Computed values

As measured, SnS2 (P-3m1) has an ionisation energy of 6.54 eV.
Q: What does PBE give for a nanosheet of 4H-tin disulfide (1 layer)?
A: The ionization energy is 7.06 eV.